First-principles data

Crystal, Symmetry, System, Theory, Remark, Result
monolayer WS2 capped with amorphous HfO2, -, O atom (bonded to 3 Hf at 2.02 to 2.07 Å; 5.0 Å from the defect's centre; 4.8 Å into the amorphous HfO2 from the other interface) at an O vacancy (charge 0; 4.2 Å into the amorphous HfO2 from the interface) in a stack, r2SCAN ΔSCF on HSE06+D3(BJ) geometries, atoms' shifts narrowly missed their lab check; one small model of the interface, change in the same atom's O 1s binding energy on introducing the defect 0.01 eV
a-HfO2/a-In2O3 stack, -, O atom (bonded to 4 In at 2.16 to 2.27 Å; 2.8 Å from the defect's centre; 4.8 Å into the amorphous In2O3 from the interface) at an O vacancy with added 2 F (charge 0; 5.5 Å into the amorphous In2O3 from the interface) in a stack, r2SCAN ΔSCF on HSE06 geometries, atoms' shifts narrowly missed their lab check; one small model of the interface; includes a wider rearrangement of the stack, O 1s XPS peak shift toward higher binding energy from the average position inside the amorphous In2O3 before the defect is introduced 0.60 eV
amorphous oxide with a metal composition of In:Ga:Zn = 5:1:6, -, "O atom (neighbours Zn at 2.00 Å (which has 4 O), Zn at 2.06 Å (5 O), Zn at 2.06 Å (4 O), In at 2.14 Å (5 O); 3.92 Å from the defect) at an O vacancy holding one H (charge +1; as H on metal; the missing O was bonded to 1 In and 2 Zn; nearest metals Zn at 1.9 Å, Zn at 2.0 Å, In at 2.3 Å, Zn at 2.8 Å and Zn at 3.1 Å)", HSE06 ΔSCF on r2SCAN geometries, "not checked against measurements; a learned potential made the glass; includes a lasting rearrangement of the glass; without the cell's charged background, about 0.2 eV higher per unit of positive charge", ΔEB(O 1s) with respect to the pristine-film O average -0.55 eV
amorphous oxide with a metal composition of In:Ga:Zn = 1:4:1, -, "O atom (neighbours Ga at 1.82 Å (which has 4 O), In at 2.11 Å (5 O), In at 2.35 Å (5 O); 2.78 Å from the defect) at interstitial H (charge -1; as H on metal; nearest metals Ga at 1.6 Å, Ga at 2.1 Å, In at 3.1 Å, Ga at 3.3 Å and Ga at 3.4 Å)", HSE06 ΔSCF on r2SCAN geometries, "not checked against measurements; a learned potential made the glass; usually not the lowest form at this charge; includes a lasting rearrangement of the glass; without the cell's charged background, about 0.2 eV higher per unit of positive charge", ΔEB(O 1s) with respect to the pristine-film O average -0.53 eV
amorphous oxide with a metal composition of In:Ga:Zn = 1:1:4, -, "O atom (neighbours Ga at 1.81 Å (which has 4 O), Ga at 1.85 Å (4 O), In at 2.52 Å (6 O); 2.66 Å from the defect) at interstitial H (charge -1; as H on metal; nearest metals Zn at 1.6 Å, Ga at 2.2 Å, Ga at 2.6 Å, Ga at 3.0 Å and Zn at 3.1 Å)", HSE06 ΔSCF on r2SCAN geometries, "not checked against measurements; a learned potential made the glass; usually not the lowest form at this charge; includes a lasting rearrangement of the glass; without the cell's charged background, about 0.2 eV higher per unit of positive charge", ΔEB(O 1s) with respect to the pristine-film O average -0.42 eV
amorphous oxide with a metal composition of In:Ga:Zn = 4:1:1, -, "O atom (of a hydroxyl; neighbours Ga at 1.92 Å (which has 5 O), In at 2.08 Å (5 O); H at 0.980 Å; 0.98 Å from the defect) at interstitial H (charge +1; as a hydroxyl; nearest metals Zn at 2.3 Å, Ga at 2.5 Å, In at 2.6 Å, In at 3.4 Å and In at 3.4 Å)", HSE06 ΔSCF on r2SCAN geometries, "a learned potential made the glass; includes a lasting rearrangement of the glass; without the cell's charged background, about 0.2 eV higher per unit of positive charge", ΔEB(O 1s) with respect to the pristine-film O average 1.63 eV
(2×2) phase of fcc-site O on Ir(111) at 1/4 ML coverage, -, "O atom (bonded to H and Si, and to Ir of the surface; donating an H bond to O) of intact adsorbed SiMe3(OH), surface coverage 0.98 nm⁻²", RPBE ΔSCF on r2SCAN+rVV10 geometries, not checked against measurements, "core-level O 1s binding-energy shift (relative to O bonded to H and Si in gaseous SiMe3(OH), after adding the adsorbate-free surface's work function) -0.43 eV"
hydroxylated hexagonal La2O3(0001) surface at a coverage of 10.0 OH nm⁻², -, "surface O atom (bonded to 2 H and La; donating 2 H bonds to O; 0.5 Å above the adsorbate-free surface's top heavy atom) beside reacted acetylacetone (enol) (split into C5H7O2 (on La) and H (on O)), surface coverage 0.83 nm⁻²", HSE06 ΔSCF on r2SCAN+rVV10 geometries, "its lab check passed, but had no case like this; one of several forms of this termination; the surface is metastable, as it has a lower form; the substrate's O line converged slowly; other products may be lower; a little less sure, as it converged slowly", O 1s chemical shift referenced to the substrate's own O 1s line 4.42 eV
amorphous Ga-Zn oxide (Ga:Zn = 1:2), -, "O atom (neighbours Ga at 1.85 Å (which has 4 O), Zn at 2.02 Å (4 O), Zn at 2.07 Å (4 O), Zn at 2.15 Å (5 O)), defect-free, quenched sample 3", r2SCAN ΔSCF, not checked against measurements; a learned potential made the glass, ΔEB(O 1s) with respect to the pristine-film O average 0.11 eV
a-Ta2O5 with OH coverage of 4.7 nm⁻², -, "O atom (in C4H14N2OZr; bonded to H and Zr; accepting an H bond from O, donating an H bond to O) of the adsorbed product of the step O-Zr(NMe2)3* + H2O → O-Zr(NMe2)2(OH)* + HNMe2 (earlier: Zr(NMe2)4 binds at O-H and loses NMe2 as HNMe2), surface coverage 0.79 nm⁻²", PBEsol ΔSCF on r2SCAN+rVV10 geometries, "not checked against measurements; one small patch, and a learned potential made the glass; the surface is metastable, as it has a lower form; one NMe2 had taken a further hydrogen beforehand, which the equation doesn't show; the product may have lower forms", XPS chemical shift of O 1s vs. O bonded to 2 H in H2O(g) -3.86 eV
monoclinic HfO2, -, "N-Ti pair (N_{i}–Ti_{Hf}), charge +3, atom: O with 1 N at 1.44 Å and 3 Hf at 2.32 to 2.34 Å, 1.4 Å from the defect", PBEsol ΔSCF on r2SCAN geometries, such values missed their lab check, O 1s BE shift referenced to the same crystallographic site in the pristine host 2.57 eV; ΔEB(O 1s) relative to the perfect-crystal O site average 2.81 eV
a-Ga2O3, -, "O atom (neighbours Ga at 1.81 Å (which has 4 O), Ga at 1.85 Å (4 O), Ga at 2.01 Å (4 O); 2.46 Å from the defect) at an O vacancy with one H 2.1 Å away (charge -1; as H on metal; the missing O was bonded to 3 Ga; the metals nearest to the vacant site are Ga at 1.4 Å, Ga at 1.6 Å, Ga at 2.2 Å, Ga at 3.2 Å and Ga at 3.6 Å)", HSE06 ΔSCF on r2SCAN geometries, "not checked against measurements; a learned potential made the glass; metals trap two of the electrons; without the cell's charged background, about 0.2 eV higher per unit of positive charge", ΔEB(O 1s) with respect to the pristine-film O average -0.46 eV
"SiO2(101) (α-cristobalite, OSiMe3: 2.4 nm⁻², OH: 2.4 nm⁻²)", -, "O atom (in a molecule with no bond to the surface; bonded to C and Si; one of 3 alike) of intact adsorbed SiPh(OMe)3, surface coverage 0.61 nm⁻²", HSE06 ΔSCF on r2SCAN+rVV10 geometries, not checked against measurements; one of several forms of this termination, core-level O 1s binding-energy shift (relative to O bonded to C and Si in gaseous SiPh(OMe)3) -0.37 eV
amorphous In-Ga-Zn oxide (In:Ga:Zn = 2:1:1), -, "O atom (neighbours Ga at 1.90 Å (which has 3 O), Zn at 1.91 Å (4 O), In at 2.12 Å (5 O); 2.48 Å from the defect) at an O vacancy holding one H (charge -1; as H on metal; the missing O was bonded to 1 In, 1 Ga and 1 Zn; nearest metals Ga at 1.5 Å, In at 1.8 Å, Zn at 2.1 Å, In at 3.6 Å and In at 3.6 Å)", r2SCAN ΔSCF, "not checked against measurements; a learned potential made the glass; it may ionize in a larger cell; metals trap two of the electrons, and in HSE06 such forms are almost never as stable as charge +1; without the cell's charged background, about 0.2 eV higher per unit of positive charge", ΔEB(O 1s) with respect to the pristine-film O average -0.65 eV
a-ZrO2/a-Al2O3 stack, -, O atom (bonded to 3 Zr at 2.02 to 2.15 Å; 2.8 Å from the defect's centre; 4.3 Å into the amorphous ZrO2 from the interface) at an O vacancy (charge +2; 5.6 Å into the amorphous ZrO2 from the interface) in a stack, HSE06 ΔSCF, atoms' shifts narrowly missed their lab check; one small model of the interface; includes a wider rearrangement of the stack, O 1s XPS peak shift toward higher binding energy from the average position inside the amorphous ZrO2 before the defect is introduced 0.15 eV
TiN(001)/monoclinic HfO2(010)/TiN(001) capacitor with excess oxygen (3.7 atoms/nm²), -, O atom (bonded to 1 Si at 1.69 Å and 3 Hf at 2.22 to 2.46 Å; bonded to the added Si; 4.3 Å into the monoclinic HfO2(010) from the electrode's outer plane) at Si on Hf's site (3.6 Å into the monoclinic HfO2(010) from the electrode's outer plane) in a stack, r2SCAN ΔSCF, atoms' shifts narrowly missed their lab check; one small model of the interface; includes a wider rearrangement of the stack, change in the same atom's O 1s binding energy on introducing the defect 1.01 eV
amorphous GaZnO_x (Ga/Zn = 2/1), -, "O atom (of a hydroxyl; neighbours Zn at 1.98 Å (which has 4 O), Ga at 2.03 Å (5 O); H at 0.968 Å; 0.97 Å from the defect) at interstitial H (charge +1; as a hydroxyl; nearest metals Zn at 2.3 Å, Ga at 2.4 Å, Zn at 2.8 Å, Ga at 3.0 Å and Ga at 3.1 Å)", HSE06 ΔSCF on r2SCAN geometries, "a learned potential made the glass; without the cell's charged background, about 0.2 eV higher per unit of positive charge", ΔEB(O 1s) with respect to the pristine-film O average 0.68 eV
"hydroxylated monoclinic ZrO2(-111), with 4.5 bridging OH per nm²", -, "O atom (bonded to C, and to Zr of the surface) of intact adsorbed CoCp(CO)2, coverage 0.75 per nm²", HSE06 ΔSCF on r2SCAN+rVV10 geometries, "not checked against measurements; less sure, as electrons probably drifted into a level that the hole pulls down", core-level O 1s binding-energy shift (relative to O bonded to C in gaseous CoCp(CO)2) -0.39 eV
Al2O3/cation-terminated In0.5Ga0.5As(001), -, O atom (bonded to 4 Al at 1.77 to 2.15 Å; 4.8 Å from the defect's centre; 5.0 Å into the amorphous Al2O3 from the interface) at an O vacancy (charge +2; 0.8 Å into the amorphous Al2O3 from the interface) in a stack, HSE06 ΔSCF, atoms' shifts narrowly missed their lab check; one small model of the interface; the alloy is an ordered stand-in; atoms move off their sites, change in the same atom's O 1s binding energy on introducing the defect 1.33 eV
HfZrO4, Pc, "Y-Ti pair (Y_{Hf}–Ti_{Hf}), polar orthorhombic phase, Hf and Zr in alternate (001) planes, charge -1, atom: O with 1 Ti at 1.82 Å, 1 Zr at 2.24 Å and 1 Y at 2.34 Å, 1.8 Å from the defect", r2SCAN ΔSCF, such values missed their lab check, "O 1s BE shift referenced to the same crystallographic site in the pristine host -0.18 eV; ΔEB(O 1s) relative to the perfect-crystal O site average -0.40 eV; initial-state component of the oxygen 1s XPS chemical shift, referenced to the same crystallographic site in the defect-free host 0.16 eV; ΔEB(O 1s) due to final-state effects (vs. the same site in the pristine host) -0.34 eV"
SiO2-covered Si(001) strained by 1.5% in biaxial compression, -, O atom (bonded to 2 Si at 1.55 to 1.70 Å with an angle of 173°; 3.2 Å from the defect's centre; 5.7 Å into the amorphous SiO2 from the interface) at interstitial H (charge -1; 5.1 Å into the amorphous SiO2 from the interface) in a stack, HSE06 ΔSCF, atoms' shifts narrowly missed their lab check; one small model of the interface, change in the same atom's O 1s binding energy on introducing the defect -2.37 eV
HfO2/SiO2 on strained Si0.75Ge0.25(001) lattice-matched in plane to Si, -, O atom (bonded to 1 Si at 1.63 Å and 1 Hf at 1.96 Å with an angle of 128°; 4.2 Å from the defect's centre; 2.0 Å into the amorphous SiO2 from the SiO2/HfO2 interface nearest the channel's upper face) at a Si dangling bond (backed by two Si and one Ge) with added Cl (charge 0; 0.5 Å into the amorphous SiO2 from the Si0.75Ge0.25/SiO2 interface at the channel's upper face) in a stack, r2SCAN ΔSCF on HSE06 geometries, atoms' shifts narrowly missed their lab check; one small model of the interface; the alloy is an ordered stand-in; a final state kept from drawing electrons into an empty level, shift in the oxygen 1s binding energy from its average in the interior of the amorphous SiO2 on the channel's upper face in the structure without the defect -0.79 eV
amorphous HfO2 on amorphous InGa3Zn2O8, -, "O atom (bonded to 1 Si at 1.62 Å, 1 Ga at 2.16 Å and 1 In at 2.18 Å; bonded to the added Si; 2.5 Å into the amorphous InGa3Zn2O8 from the interface) at Si on Ga's site with added H (charge +2; 1.8 Å into the amorphous InGa3Zn2O8 from the interface) in a stack", PBEsol ΔSCF on HSE06 geometries, atoms' shifts narrowly missed their lab check; one small model of the interface; includes a wider rearrangement of the stack, "O 1s XPS peak shift toward higher binding energy from the average position inside the amorphous InGa3Zn2O8 before the defect is introduced 0.60 eV; initial-state (IS) core-level shift ΔEIS of O 1s, with the mean binding energy inside the defect-free amorphous InGa3Zn2O8 taken as zero 0.16 eV; screening contribution to the O 1s binding-energy shift with respect to the average inside the a-InGa3Zn2O8 without the defect 0.44 eV"
amorphous InGaO_x (In/Ga = 1/5), -, "O atom (of a hydroxyl; neighbours Ga at 2.00 Å (which has 5 O), In at 2.17 Å (6 O), In at 2.43 Å (5 O); H at 0.981 Å; 0.98 Å from the defect) at an O vacancy holding two H (charge +2; as one H on metal and a hydroxyl; the missing O was bonded to 3 Ga; nearest metals Ga at 1.9 Å, Ga at 2.2 Å, Ga at 2.3 Å, In at 3.5 Å and Ga at 3.7 Å)", r2SCAN ΔSCF, "a learned potential made the glass; without the cell's charged background, about 0.2 eV higher per unit of positive charge", ΔEB(O 1s) with respect to the pristine-film O average 1.37 eV
amorphous InZnO_x (In/Zn = 1/5), -, "O atom (neighbours Zn at 1.93 Å (which has 4 O), Zn at 1.97 Å (4 O), Zn at 2.03 Å (4 O), In at 2.14 Å (5 O); 2.63 Å from the defect) at interstitial H (charge -1; as H on metal; nearest metals In at 1.8 Å, Zn at 1.8 Å, Zn at 2.8 Å, Zn at 2.9 Å and Zn at 3.0 Å)", r2SCAN ΔSCF, "not checked against measurements; a learned potential made the glass; usually not the lowest form at this charge; without the cell's charged background, about 0.2 eV higher per unit of positive charge", ΔEB(O 1s) with respect to the pristine-film O average -0.22 eV
amorphous InGaO_x (In/Ga = 1/1), -, "O atom (of a hydroxyl; neighbours Ga at 2.03 Å (which has 5 O), Ga at 2.10 Å (5 O), In at 2.31 Å (6 O); H at 0.971 Å; 0.97 Å from the defect) at interstitial H (charge +1; as a hydroxyl; nearest metals Ga at 2.5 Å, In at 2.6 Å, Ga at 2.6 Å, Ga at 2.7 Å and In at 2.8 Å)", LAK ΔSCF on r2SCAN geometries, "a learned potential made the glass; includes a lasting rearrangement of the glass; without the cell's charged background, about 0.2 eV higher per unit of positive charge", ΔEB(O 1s) with respect to the pristine-film O average 1.59 eV
fully Cl-covered Si(111) (one terminal Cl per top Si), -, "O atom (in C4H10AlO; bonded to C and Al) of reacted AlMe2(OiPr) (split into C4H10AlClO (with Cl from the slab, with no bond to the surface) and CH3 (on Si)), surface coverage 0.87 nm⁻²", r2SCAN ΔSCF on r2SCAN+rVV10 geometries, not checked against measurements; other products may be lower, O 1s binding energy shift relative to O bonded to C and Al in gas-phase AlMe2(OiPr) -0.46 eV; initial-state part of the O 1s shift (relative to O bonded to C and Al in gaseous AlMe2(OiPr)) 0.63 eV; final-state (screening) part of the O 1s shift (relative to O bonded to C and Al in gaseous AlMe2(OiPr)) -1.09 eV
Al2O3 on Ge(001), -, O atom (bonded to 1 Al at 1.88 Å and 2 Ge at 1.91 to 1.92 Å; 4.2 Å from the defect's centre; 0.6 Å into the amorphous Al2O3 from the interface) at a Ge dangling bond (backed by three Ge) with N in place of the Ge (charge -1; spin moment 1 μB; 1.2 Å into the Ge from the interface) in a stack, r2SCAN ΔSCF on HSE06 geometries, atoms' shifts narrowly missed their lab check; one small model of the interface; the mean of any spin-split line, change in the same atom's O 1s binding energy on introducing the defect -0.26 eV
amorphous In-Zn oxide (In:Zn = 1:2), -, "O atom (neighbours Zn at 1.90 Å (which has 5 O), Zn at 1.99 Å (5 O), In at 2.12 Å (6 O), In at 2.27 Å (5 O)), defect-free, quenched sample 7", HSE06 ΔSCF on r2SCAN geometries, not checked against measurements; a learned potential made the glass, ΔEB(O 1s) with respect to the pristine-film O average 0.01 eV
a-Hf0.5Zr0.5O2/a-SiO2 stack, -, "O atom (bonded to 1 Si at 1.64 Å, 1 Hf at 2.21 Å and 1 Zr at 2.21 Å; 4.5 Å from the defect's centre; 0.9 Å into the amorphous Hf0.5Zr0.5O2 from the interface) at an O vacancy (charge 0; 3.1 Å into the amorphous SiO2 from the interface) in a stack", PBEsol ΔSCF on HSE06 geometries, atoms' shifts narrowly missed their lab check; one small model of the interface, "O 1s XPS peak shift toward higher binding energy from the average position inside the amorphous Hf0.5Zr0.5O2 before the defect is introduced 0.85 eV; initial-state (IS) core-level shift ΔEIS of O 1s, with the mean binding energy inside the defect-free amorphous Hf0.5Zr0.5O2 taken as zero 0.21 eV; screening contribution to the O 1s binding-energy shift with respect to the average inside the a-Hf0.5Zr0.5O2 without the defect 0.64 eV"
Al2O3 on (0001)-oriented Al0.25Ga0.75N, -, O atom (bonded to 3 Al at 1.76 to 2.08 Å; 2.8 Å from the defect's centre; 5.1 Å into the amorphous Al2O3 from the interface at the Ga face (0001) of Al0.25Ga0.75N) at an O vacancy (charge 0; 3.6 Å into the amorphous Al2O3 from the interface at the Ga face (0001) of Al0.25Ga0.75N) in a stack, HSE06 ΔSCF, atoms' shifts narrowly missed their lab check; one small model of the interface; the glass has partly ordered, change in the same atom's O 1s binding energy on introducing the defect -0.40 eV
amorphous In-Ga-Zn oxide (In:Ga:Zn = 3:1:1), -, hydroxyl's O at interstitial H (charge -1; with two electrons trapped on metals), LAK ΔSCF on r2SCAN geometries, "a learned potential made the glass; without the cell's charged background, about 0.2 eV higher per unit of positive charge; most sites may ionize in a larger cell; some sites aren't minima in HSE06; most sites include a lasting rearrangement of the glass; most sites are probably less stable than at charge +1", "O 1s core-level shift (CLS) averaged over 33 sites and referenced to the mean O binding energy in the defect-free film 1.22 eV; O 1s core-level binding energy shift relative to the O average in the defect-free film (minimum over 33 sites) 0.30 eV; XPS binding-energy shift of O 1s from the oxygen average in the defect-free film (highest value among 33 sites) 2.41 eV; mean O 1s binding energy of the 9 sites bound to 2 In minus that of all O atoms in the defect-free film 1.00 eV; mean O 1s binding-energy shift of the 10 sites coordinated by 2 In and 1 Zn, referenced to the mean for O in the defect-free film 1.02 eV; mean O 1s binding-energy shift of the 4 sites coordinated by 1 In and 2 Zn, referenced to the mean for O in the defect-free film 1.41 eV"